First-principles data

[RPBE + dilute-defect thermodynamics] AlSc in Pm-3m, Sc_i defect, having pushed one Al off its site (remark: not checked against measurements; may not be converged with the cell's size; may depend on the cell's size; it's magnetic in only some functionals): effective defect formation energy in the stoichiometric compound at low temperature = 3.74 eV
[RPBE + dilute-defect thermodynamics] Al2Cu in I4/mcm, Cu_Al defect (remark: not checked against measurements): effective defect formation energy in the stoichiometric compound at low temperature = 0.57 eV
[r²SCAN + dilute-defect thermodynamics] TaAl3 in I4/mmm, Ta_i defect, D022 structure (remark: not checked against measurements; a host atom left its site as it relaxed; may not be converged with the cell's size): effective defect formation energy in the stoichiometric compound at low temperature = 5.48 eV
[r²SCAN + dilute-defect thermodynamics] Zr2Si in I4/mcm, Zr_Si defect (remark: not checked against measurements): effective defect formation energy in the stoichiometric compound at low temperature = 3.49 eV
[r²SCAN + dilute-defect thermodynamics] MoAl5 in R-3c, Mo_Al defect, the 12c Al site (remark: not checked against measurements): effective defect formation energy in the stoichiometric compound at low temperature = 2.32 eV
[r²SCAN + dilute-defect thermodynamics] TaSi2 in P6222, interstitial Si (remark: not checked against measurements): effective defect formation energy in the stoichiometric compound at low temperature = 4.11 eV
[RPBE + dilute-defect thermodynamics] LaSi2 in I41/amd, substitutional La (La_Si) in the off-centre configuration (remark: not checked against measurements): effective defect formation energy in the stoichiometric compound at low temperature = 5.54 eV
[PBEsol + dilute-defect thermodynamics] YSi in Cmcm, Y vacancy (remark: not checked against measurements): effective defect formation energy in the stoichiometric compound at low temperature = 2.28 eV
[r²SCAN + dilute-defect thermodynamics] Al3Pd2 in P-3m1, Al_i defect (remark: not checked against measurements): effective defect formation energy in the stoichiometric compound at low temperature = 0.76 eV
[PBEsol + dilute-defect thermodynamics] Pd2Si in P-62m, V_Si defect, the 1b Si site (remark: not checked against measurements; the crystal distorts easily, so it may depend on the cell): effective defect formation energy in the stoichiometric compound at low temperature = 1.83 eV
[PBEsol + dilute-defect thermodynamics] MoSi2 in I4/mmm, Mo_Si defect (remark: not checked against measurements; it's magnetic in only some functionals): effective defect formation energy in the stoichiometric compound at low temperature = 4.99 eV
[r²SCAN + dilute-defect thermodynamics] ZrSi in Cmcm, V_Si defect (remark: not checked against measurements): effective defect formation energy in the stoichiometric compound at low temperature = 2.27 eV
[r²SCAN + dilute-defect thermodynamics] ZrSi2 in Cmcm, V_Si defect, the 4c Si site whose nearest neighbor is Si at 2.60 Å (remark: not checked against measurements): effective defect formation energy in the stoichiometric compound at low temperature = 1.51 eV
[r²SCAN + dilute-defect thermodynamics] AlRh in Pm-3m, Rh_Al defect (remark: not checked against measurements): effective defect formation energy in the stoichiometric compound at low temperature = 2.56 eV
[r²SCAN + dilute-defect thermodynamics] LuSi in Cmcm, Lu_Si defect (remark: not checked against measurements): effective defect formation energy in the stoichiometric compound at low temperature = 4.59 eV
[PBEsol + dilute-defect thermodynamics] TiSi2 in Fddd, V_Ti defect, with a the shortest axis and c the longest (remark: not checked against measurements): effective defect formation energy in the stoichiometric compound at low temperature = 2.48 eV